Compound  Space group  System  expt.  Functional  Remark  Calculated bandgap [eV]
Pb3Zr2O7  I4/mmm  at 3 GPa  -  hybrid DFT (HSE06)  -  3.04
monoclinic Pt5Te4  P21/c, #14  -  -  DFT (PBEsol)  -  0.00
rhombohedral ordered Ga0.5Al0.5P0.5Sb0.5  R3m, #160  on the lattice of GaAlAsSb  -  DFT-LDA  -  0.00
trigonal ordered Ge0.125Si0.875C  P3m1, #156  -2.25% uniaxial strain along [0001], other dimensions held  -  GFN1-xTB (tight binding)  -  2.41
zinc-blende SiGe  F-43m  -  Si0.5Ge0.5 (alloy, amorphous): optical gap = 1.43 eV (film, hydrogenated a-Si,Ge:H, about 50 at.% Ge, magnetron sputtered, Tauc plot)  PBE0  -  1.81
monoclinic SiGeN2O  P21, #4  +2% biaxial strain in the (100) plane, other dimensions held  -  DFT (PBEsol)  -  3.43
orthorhombic Zr4O7Te  Pmm2, #25  -  -  DFT (PBEsol)  doubtful: the gap is so narrow that the bands may be crossed or inverted  0.06
tetragonal SbAlO3  P4mm, #99  at 0.5 GPa  -  rev-vdW-DF2  -  1.11